Relaxed structures from a DFT study of the gas-phase oxidative addition Ir(MeCp) + SiHCl3 → IrH(SiCl3)(MeCp)

They can include metastable forms and fragments. Learned potentials proposed many of the starting structures.

A free molecule (6 C, 3 Cl, 8 H, 1 Ir and 1 Si atoms, singlet), relaxed in ωB97X-D3(BJ):
19
pbc="F F F"
Ir 0.051 0.147 -0.888
C 1.046 0.767 2.274
H 0.746 0.66 3.329
H 1.34 1.812 2.103
H 1.922 0.126 2.102
C -0.089 0.375 1.375
C -0.432 -0.977 1.013
H 0.073 -1.876 1.364
C -1.54 -0.921 0.12
H -2.048 -1.772 -0.332
C -1.886 0.469 -0.081
H -2.725 0.84 -0.666
C -1.008 1.261 0.753
H -1.02 2.344 0.858
Cl 1.019 -0.461 -4.561
Si 0.853 -1.005 -2.607
Cl 2.47 -0.011 -1.503
Cl 1.241 -3.014 -2.602
H -0.012 1.235 -2.052

A free molecule (6 C, 3 Cl, 8 H, 1 Ir and 1 Si atoms, singlet), relaxed in ωB97X-D3(BJ):
19
pbc="F F F"
Ir 0.246 -0.832 0.611
C -1.083 1.755 -0.913
H -0.833 2.677 -1.461
H -1.753 1.148 -1.539
H -1.625 2.036 0.002
C 0.169 1.001 -0.578
C 0.96 1.16 0.63
H 0.755 1.872 1.428
C 2.157 0.352 0.493
H 2.965 0.272 1.217
C 2.036 -0.368 -0.714
H 2.737 -1.123 -1.073
C 0.827 0.036 -1.391
H 0.486 -0.322 -2.362
Cl -0.451 -3.237 0.388
Si -1.806 -1.611 0.923
Cl -3.297 -1.536 -0.479
Cl -2.758 -2.134 2.644
H 0.267 -1.146 2.175
